Simulation summary

## (112̄0) CoNiSi₄ surface (space group R3̄m), 7.6 Å film
DFT (PBE) results
surface energy: 1.48 J/m²

## (0001) hcp Zn surface (space group P6₃/mmc), 11.6 Å film
DFT (PBE) results
remark: doubtful: it includes the strain energy of another functional's geometry
surface energy: 0.24 J/m²
measured: surface energy 0.4 J/m² (single crystal, (0001) face, 298 K, approximate value, cleavage)

## (010) Sc₂S₃ surface (space group C2/m), 16.4 Å film
PET-OMat-S (machine-learned potential) results
surface energy: 0.46 J/m²

## (110) rock-salt NaI surface, 4.5 Å film
DFT (PBE) results
remark: doubtful: it includes the strain energy of another functional's geometry
surface energy: 0.15 J/m²

## (100) orthorhombic TiNiSi surface, 9.2 Å film
DFT-LDA results
remark: doubtful: it includes the strain energy of another functional's geometry
surface energy: 3.19 J/m²

## (010) Pb₄SnS₅ surface (space group Immm), 8.7 Å film
MACE-MPA-0 (machine-learned potential) results
surface energy: 0.25 J/m²

## (100) CrB-type CaSi surface, 13.5 Å film
r2SCAN meta-GGA results
remark: doubtful: it includes the strain energy of another functional's geometry
surface energy: 1.12 J/m²

## (101) θ-Al₂Cu surface, 5.6 Å film
PET-OMat-S (machine-learned potential) results
surface energy: 1.07 J/m²